1. gas-phase reaction SbH2Et → SbH + C2H6: ωB97M(2)//PBE0-D3(BJ) (remark: not checked against measurements) reaction enthalpy at 298 K 66.8 kJ mol⁻¹
2. the gas-phase reaction CF2CCHCCF → CFCCHCCF + F: CCSD(T)//PBE0-D3(BJ) (remark: not checked against measurements) reaction enthalpy at 298 K 457.4 kJ mol⁻¹